With DFT (PBEsol), we obtain for Zn₂Hg₂S₂TeSe (Cm) a calculated bandgap energy of 0.00 eV. With hybrid DFT (HSE06), we obtain for the Va_Ag[0] defect in AgPt₃Mo₄ (Cmm2) (32-atom cell, chemical potentials of the pure elements) (remark: doubtful: it includes the strain energy of another functional's geometry) a formation enthalpy of 1.29 eV. Calculations on the (110) surface of Ba2CdTeO6 (Fm-3m) (8.8 Å film) with hybrid DFT (HSE06) yield an electron affinity (EA) of 4.20 eV. With HISS+SOC, we obtain for AuLaSrSTe₂ (Cmcm) a calculated bandgap energy of 1.53 eV. Calculations on Ru3Co2Ni2 (Cm) with DFT (r2SCAN) yield a mean density of states in a window of roughly ±0.2 eV centred on EF of 1.292 states/eV per atom, a spin polarization near the Fermi level of -11.42 % and a maximum local spin moment of 1.760 μ_B. With DFT (r2SCAN), we obtain for Co₂RuTa (I4/mmm) a mean density of states in a window of roughly ±0.4 eV centred on EF of 0.916 states/eV per atom. With DFT (PBEsol), we obtain for AlAgMg₂S₄ (I4̄2m) a reciprocal of the direction-averaged inverse hole effective mass of 1.796 m₀, an arithmetic mean of the Voigt and Reuss shear moduli of 19.46 GPa, a Young's modulus (Voigt–Reuss–Hill average) of 53.05 GPa, a single-crystal elastic constant C11 of 81.39 GPa and a single-crystal elastic constant C12 of 58.11 GPa. With DFT (r2SCAN), we obtain for the Pt_Ru defect in Ru₄YLa (F4̄3m) (1 out of 16) a substitution energy E_sub of -1.81 eV. With r2SCAN+D3(BJ)-ATM, we obtain for the (010) facet of Ag₅PdBa₆ (Cmmm) (d_slab = 16.7 Å) a surface energy σ of 0.56 J/m2. With MS-B86bl, we obtain for the Ge_Al defect in hcp aluminum (dopant: Ge, 1.39%) (remark: doubtful) a mean density of states in a window of roughly ±0.4 eV centred on EF of 0.472 states/eV per atom. Calculations on the (110) facet of B1 strontium sulfide (d_slab = 10.6 Å) with rVV10 yield an electron affinity (EA) of 2.41 eV. With DFT (r2SCAN), we obtain for the W_V defect in Fe₃VTa₂ (R3̄m) (1 out of 4) (remark: doubtful) a length of lattice vector a of 4.915 Å, a length of lattice vector c of 11.99 Å, an average bond length at the dopant site (6 nearest neighbors) of 2.492 Å and a per-atom volume change ΔV/V0 of 1.192 %. With MVS, we obtain for Y3Pd8Au (Cm) a mean density of states in a window of roughly ±0.4 eV centred on EF of 0.458 states/eV per atom. With BEEF-vdW, we obtain for Fe substituting for Mo (site 1 of 2) in WMoS3Se (Imm2) (1 in 4) a calculated energy gap between occupied and unoccupied states of 0.000 eV. Calculations on Al₃PAs₂ (C2) with DFT-LDA yield a calculated minimum vertical band gap of 1.349 eV. With SevenNet-l3i5 (machine-learned potential), we obtain for ZrHf₂N (Cmmm) a frequency of the lowest Γ-point optical mode (negative values denote imaginary frequencies) of 89.09 cm-1. Calculations on the Va_Ag[0] defect (next to 2 Ag, 3 Hf and 6 Zn) in ZnAgHf (P6̄2m) (27-atom cell, chemical potentials of the pure elements) with DFT (PBEsol) yield a formation enthalpy of 1.17 eV. With MACE-MPA-0 (machine-learned potential), we obtain for the Va_Au[0] defect (next to 6 In and 3 Y) in InAuY (P31m) (27-atom cell, chemical potentials of the pure elements) a formation enthalpy of 1.54 eV. Calculations on the (100) surface of Ca4FeO5 (I4/m) (14.7 Å film) with hybrid DFT (HSE06) yield a maximum local spin moment of 3.565 μ_B. Calculations on the As_Pt defect in isoferroplatinum (Pt₃Fe) (1 out of 24) with DFT (PBEsol) (remark: not the ground state) yield a mean density of states in a window of roughly ±0.4 eV centred on EF of 1.076 states/eV per atom, a spin polarization near the Fermi level of -46.80 %, a total magnetization of the cell of 33.64 μ_B and a maximum local spin moment of 3.271 μ_B. With WC, we obtain for Cl substituting for C (site 1 of 2) in 4H-SiC (P63mc) (1 in 16) (remark: doubtful: it includes the strain energy of another functional's geometry) a substitution energy E_sub of 4.24 eV. With DFT (PBEsol), we obtain for GaAg₂Ti (P4/mmm) a net magnetization of 0.23 μ_B/atom. With r2SCAN+SOC, we obtain for the (112̄0) facet of Nb₄GeC₂Sb (P6̄m2) (d_slab = 4.9 Å) (remark: doubtful: it includes the strain energy of another functional's geometry) a surface energy σ of 2.02 J/m2. With hybrid DFT (HSE06), we obtain for the In_Ag defect (11-fold site) in Cu₂Ag₃La₂ (C2/m) (1 out of 12) a substitution energy E_sub of -0.45 eV. With r2SCAN+SOC, we obtain for the (110) facet of PdRh₂Ru (P4/mmm) (d_slab = 7.6 Å) an electron work function of 4.98 eV. With DFT-LDA, we obtain for the (112̄0) facet of V₂CGe (R3m) (d_slab = 8.8 Å) (remark: doubtful: it includes the strain energy of another functional's geometry) a surface energy σ of 2.90 J/m2. With HSE06+D3(BJ), we obtain for the Bi_Hf defect (next to 2 S, 1 Se and 3 Te) in Hf₃S₂SeTe₃ (Cm) (1 out of 9) a mean density of states in a window of roughly ±0.4 eV centred on EF of 0.158 states/eV per atom. With SOGGA, we obtain for the (100) facet of chromium nitride (CrN) (I4/m) (d_slab = 11.2 Å) a mean density of states in a window of roughly ±0.2 eV centred on EF of 0.640 states/eV per atom, a spin polarization near the Fermi level of -2.40 % and a maximum local spin moment of 2.019 μ_B. Calculations on the Teᵢ[0] defect in scandium monotelluride (ScTe) (P4/nmm) (Sc-rich environment, 32 atoms per supercell) with SOGGA (remark: doubtful: it includes the strain energy of another functional's geometry) yield a formation enthalpy of 3.77 eV. Calculations on the Cuᵢ[0] defect in AlGa₂InAs₄ (C2/m) (32-atom cell, chemical potentials of the pure elements) with DFT (PBEsol) yield a formation enthalpy of -0.14 eV. Calculations on the Se_Sb[0] defect (site 2 of 2) in Ge₃Sb₂Se₂Te₄ (Cm) (33-atom cell, chemical potentials of the pure elements) with DFT (r2SCAN) (remark: doubtful: it includes the strain energy of another functional's geometry) yield a formation enthalpy of 0.85 eV. With optPBE-vdW, we obtain for the Heᵢ[0] defect in RhWNb₁₄ (Cmmm) (32-atom cell, chemical potentials of the pure elements) (remark: doubtful: it includes the strain energy of another functional's geometry) a formation enthalpy of 3.53 eV.